Within DFT (r2SCAN), an H atom (neighbours Ga at 1.65 Å (which has 3 O), In at 2.03 Å (4 O); nearest O at 2.67 and 2.71 Å) at an O vacancy holding two H (charge 0; as two H on metals; the missing O was bonded to 2 In and 1 Ga; nearest metals Ga at 1.9 Å, In at 2.0 Å, In at 2.1 Å, In at 3.4 Å and In at 3.8 Å) in non-crystalline In-Ga oxide of metal composition In:Ga = 2:1 (remark: such values missed their lab check, which had only other elements; a learned potential made the glass; the structure isn't a minimum in HSE06; includes a lasting rearrangement of the glass) is found to have a ²H quadrupolar coupling constant (C_Q) of 0.065 MHz and an asymmetry parameter η of the electric field gradient tensor of 0.21.

Within DFT (r2SCAN), the Be_{In}–Si_{In} pair in cubic InP in F-43m (charge 0, Cs symmetry, local vibrational mode: the 2nd highest of 12 found about its light atoms) (remark: further local modes may be missing; the cell may be too small) is found to have a proportion of the vibrational mode's kinetic energy localised on the beryllium of the defect of 0.74, a fraction of the mode's kinetic energy on a P atom 2.24 Å from the defect's Be atom (larger fraction of 2 such atoms) of 0.06, a squared amplitude of the normalised mass-weighted eigenvector on a P atom 2.24 Å from the defect Be, smaller of 2 such values of 0.06, a proportion of the vibrational mode's kinetic energy localised on the silicon of the defect of 0.05, a kinetic energy fraction of the mode localized on a P neighbor at 2.33 Å from the defect Si of 0.04 and a kinetic energy fraction of the mode localized on a P neighbor at 2.31 Å from the defect Be of 0.03.

An H atom (neighbours Ga at 1.57 Å (which has 3 O), Ga at 1.99 Å (4 O); nearest O at 2.46 and 2.49 Å) at an O vacancy with one H 2.4 Å away (charge 0; as H on metal; the missing O was bonded to 1 In and 2 Ga; the metals nearest to the vacant site are In at 1.8 Å, In at 2.4 Å, Ga at 2.6 Å, Zn at 3.0 Å and Ga at 3.5 Å) in amorphous phase of In-Ga-Zn-O with 2:1:1 cation stoichiometry was studied in DFT (r2SCAN) (remark: a learned potential made the glass; this form is never the stable one in HSE06), where its integrated s spin density within the atom's PAW sphere equals 0.011 electrons.

Within RPBE ΔSCF on r²SCAN+rVV10 geometries, a surface Ti atom (bonded to 8 Si, and to F of the adsorbate; 0.2 Å above the adsorbate-free surface's top heavy atom) beside reacted CF (split into C (on Si and Ti) and F (on Ti)) on bare C54-TiSi2(001) (coverage 0.64 per nm²) (remark: its lab check passed, but had no case like this; the thin slab distorts; the surface is metastable, as it has a lower form; its calibration, in a metal, may not carry over; other products may be lower) is found to have a binding energy of the Ti 2p3/2 photoemission line (zero at the Fermi level, calibrated using one measured line) of 454.46 eV.

Within hybrid DFT (HSE06), the As_{P}–V_{P} pair in zincblende GaP in F-43m (at the global minimum of its migration energy profile) (remark: a rival form or path lies close; not checked against measurements) is found to have a relaxation volume for q = -1, EF at the VBM of -16.3 Å3 and an Ω_rel for q = -1 with EF at the conduction-band minimum of -13.1 Å3.

Within r²SCAN with a full core hole, an O atom (neighbours Ga at 1.84 Å (which has 5 O), Ga at 1.96 Å (5 O), Ga at 1.98 Å (5 O), Ga at 2.21 Å (5 O)) in amorphous In-Ga oxide (In:Ga = 1:5) (defect-free, quenched sample 8, 1 eV broadening, energy scale calibrated to ZnO's measured peak) (remark: such values missed their lab check; a learned potential made the glass) is found to have a leading-edge position of the O K-edge XAS at σ_abs = 0.25 Mb of 532.96 eV, a spectral centroid Ec of the oxygen K-edge absorption in the range 528 to 548 eV of 539.34 eV, an energy position of peak 1 of 4 in the O K-edge X-ray absorption near-edge structure of 534.5 eV, an energy of the 2nd of 4 peaks in the O K-edge XANES of 539.6 eV, an O K-edge absorption peak energy (3rd of 4 peaks) of 541.8 eV and an O K-edge XAS peak position (4th of 4 peaks) of 545.2 eV.

Within LC-ωPBE-D3(BJ)/SMD//B3LYP-D4, the aqueous oxidation of the Si-P bond of SiH2(OH)-PH2 (a cluster model of phosphorus-doped silicon) by ClO⁻ (3 extra explicit H2O, [etchant] = 1 M, multistep oxidation pathway) (remark: this method missed its lab check) is found to have a ΔG(separated reactants → reactant complex) at 25 °C of 16.5 kJ/mol, a relative Gibbs energy of TS1 (Si-O formation, 25 °C, separated reactants taken as zero) of 39.3 kJ/mol, a ΔG of the adduct intermediate with respect to the separate reactants at 25 °C of 28.1 kJ/mol, a Gibbs energy of TS II relative to the separated reactants, P–O bond formation, Si–P bond cleavage and O–Cl bond cleavage, 25 °C of 66.3 kJ/mol and a relative Gibbs energy of the post-reaction complex (25 °C, separated reactants as zero) of -380.2 kJ/mol.

Randomly placed W atoms on Mo sites in Mo in Im-3m (12.0 per 100 lattice sites) was studied in DFT-PBEsol, where its shortest W–W distance equals 2.71 angstrom, its minimum interatomic distance r_min for W-Mo pairs equals 2.70 angstrom and its shortest Mo–Mo distance equals 2.70 angstrom.

a near-interface H interstitial at SiO2 on GaN(1-100) (1.3 Å into GaN from interface 2, bonded to 1 N in charge state +1 and to 3 Ga in charge state -1) was studied in hybrid DFT (HSE06) (remark: one site in one model; the H stays a proton, with its electrons on the stack's own atoms; this method missed its lab check), where its Fermi contact coupling of 69Ga at the atom carrying the most spin, charge state 0 equals 4473.1 MHz.

Within DFT-PBEsol, randomly placed In atoms on Rh sites in Rh in Fm-3m (2.9 per 100 lattice sites) is found to have a typical dNN(In–In) of 4.19 angstrom, a typical dNN(In→Rh) of 2.69 angstrom and a typical dNN(Rh–Rh) of 2.64 angstrom.

Cr diffusing by the vacancy mechanism in Ti5Si3 in P63/mcm (on the Ti sublattice, in a pair with one Ti vacancy) was studied in RPBE on r²SCAN geometries (remark: the same calculation in r2SCAN missed its lab check), where its activation energy of diffusion at a fixed vacancy concentration equals 2.85 eV.

The reaction Ti-O + NH3 → Ti-NH2 + H-O of one molecule with one Ti-O bond in amorphous TiSi2O6 (at one 1.79 Å bond picked as typical, with the attacked Ti bonded to 5 O, and the leaving O to 2 Ti at an angle of 120° to the bond) was studied in r²SCAN+rVV10 (remark: a learned potential made the glass; other bonds change too), where its ΔE_ZPE (free gas + empty glass → pre-reactive complex) equals 0.15 eV.

A Si atom (bonded to 2 H and 2 N, and to N of the surface) of intact adsorbed SiH2(NHtBu)2 on TaN(100) (cubic, clean, distorted) (surface concentration Γ = 0.65 nm⁻²) was studied in r²SCAN+rVV10 (remark: the thin slab distorts; the surface is metastable, as it has a lower form), where its distance from Si to its nearest bonded H neighbour equals 1.63 angstrom, its longest Si–H bond equals 1.65 angstrom, its distance from Si to its nearest bonded N neighbour equals 1.80 angstrom, its longest Si–N bond equals 1.81 angstrom, its adsorbate–substrate bond distance d(Si–N) equals 1.73 angstrom and its vertical offset Δz from the highest non-H atom of the pre-adsorption surface equals 1.2 angstrom.

a single Ga adatom on bare Ti-terminated TiN(111) was studied in transition-state theory on r²SCAN+rVV10 with rev-vdW-DF2's prefactor (remark: this method missed its lab check on barriers; the program warned about an electronic state; the slab's magnetism may be an artefact), where its hop frequency per pathway in the easiest direction at 25 °C equals 2.1e+09 s⁻¹, its hop frequency per pathway in the easiest direction at 100 °C equals 9e+09 s⁻¹, its hop frequency per pathway in the easiest direction at 250 °C equals 4.8e+10 s⁻¹ and its hop frequency per pathway in the easiest direction at 400 °C equals 1.2e+11 s⁻¹.

antipolar orthorhombic (Pbca) HfO2 with Sr on 6.25% of the cation sites and compensating vacancies on 3.12% of the O sites (clamped to the polar phase's (111) plane at +2% biaxial strain, in its own lowest orientation, one quasi-random Hf30Sr2O62 cell) was studied in HSE06 on r²SCAN+rVV10 geometries (remark: not checked against measurements; the polar phase is strongly distorted), where its HOMO energy relative to the polar Pca2_1 film, anion-aligned equals -0.11 eV and its lowest unoccupied level relative to that of the polar Pca21 film, aligned at the anions equals 0.09 eV.

the gas-phase reaction Sr(OEt)2 → Sr(OH)(OEt) + C2H4 was studied in ωB97M-V//PBE0-D3(BJ) (remark: not checked against measurements), where its Gibbs free energy of reaction at 298 K and 1 bar equals 8 kJ/mol and its Gibbs free energy of reaction at 500 K and 1 bar equals -25 kJ/mol.

C-doped Pca2₁ ZrO2 with C substituting on 3.12% of the anion sublattice and compensating O vacancies on 3.12% of O sites (Zr32C2O60 supercell, cell shape and volume relaxed to zero stress) was studied in hybrid DFT (HSE06) (remark: not checked against measurements), where its VRH bulk modulus equals 210 GPa and its isotropic aggregate shear modulus, (GV + GR)/2 equals 97 GPa.

Within r²SCAN+rVV10, Pca2₁ ZrO2 with 12.5% Y on cation sites, compensated by vacancies on 3.12% of O sites ((001) film with εxx = εyy = 0% in the film plane, one Zr28Y4O62 SQS supercell, all polar units switched together via the tetragonal phase) (remark: not checked against measurements; a more distorted form of the stress-free polar phase is lower; the tetragonal structure is distorted; the reversed state isn't stable) is found to have an energy barrier to the tetragonal phase of 8.1 meV per formula unit.

Within DFT (r2SCAN), an O atom (bonded to 3 In and 1 Zn; 2.73 Å from the defect) at an O vacancy holding two H (charge +2; as one H on metal and a hydroxyl; the missing O was bonded to 2 In and 2 Zn; nearest metals Zn at 2.2 Å, In at 2.2 Å, Zn at 2.3 Å, In at 2.6 Å and In at 2.9 Å) in amorphous In-Zn oxide (In:Zn = 2:1) (remark: not checked against measurements; a learned potential made the glass; includes a lasting rearrangement of the glass; without the cell's charged background, about 0.2 eV higher per unit of positive charge; with the core hole its sign may differ) is found to have an initial-state contribution to the O 1s binding energy shift from the average over O atoms in the defect-free film of 0.37 eV and an O 1s BE shift (initial state only, same atom, defective minus pristine) of -0.15 eV.

a single phosphorus atom on the (0001) face of zirconium was studied in transition-state theory on PBEsol (remark: the same calculation in r2SCAN+rVV10 missed its lab check on barriers), where its hop frequency per pathway in the easiest direction at 25 °C equals 1.5e+08 s⁻¹, its hop frequency per pathway in the easiest direction at 100 °C equals 1.2e+09 s⁻¹, its hop frequency per pathway in the easiest direction at 250 °C equals 1.4e+10 s⁻¹ and its hop frequency per pathway in the easiest direction at 400 °C equals 5.5e+10 s⁻¹.

The removal of one surface atom as SiF4(g) on F- and NH-bearing amorphous Si3N4, restructured, with 3.4 N/nm² swapped for 3 F apiece (1.16 nm^2 surface supercell) was studied in HSE06//r²SCAN+rVV10 (remark: not checked against measurements; a rebuilt layer, which a real surface needn't reach; an upper bound; one patch of a glass that a learned potential made), where its energy cost of removal at the easiest site found, with any ligands abstracted from the surface equals 2.31 eV.

Au diffusing by the vacancy mechanism in Ti3SiC2 in P63/mmc (on the Si sublattice, in a pair with one Si vacancy) was studied in optB86b-vdW on r²SCAN geometries (remark: not checked against measurements; activation energies built on it missed their lab check), where its barrier to migration parallel to the (001) plane equals 0.59 eV and its maximum saddle-point energy of the dopant-moving jumps, with the lowest dopant–vacancy pair as zero equals 0.22 eV.

Within harmonic transition-state theory on optB88-vdW//rev-vdW-DF2, the SiH3N(CH3)2* → N(CH3)2* + SiH3* step on the Ni/Si-terminated NiSi(010) slab (bulk axes ordered b < a < c) (remark: the same calculation in rev-vdW-DF2 missed its lab check on barriers; a pose with a barely broken bond is lower) is found to have a log10 kb (s⁻¹ per site, unit coverages) at 300 °C of 8.6.

Pca2₁ HfO2 with 6.25% Er on cation sites, compensated by vacancies on 1.56% of O sites ((111) film with εxx = εyy = +2% in the film plane, one Hf30Er2O63 SQS supercell, all polar units switched together via the tetragonal phase) was studied in r²SCAN+rVV10 (remark: the tetragonal structure is distorted; 4f levels left out), where its cell volume per cation at the saddle point equals 33.95 Å3 and its theoretical bandgap (at the transition state) equals 4.27 eV.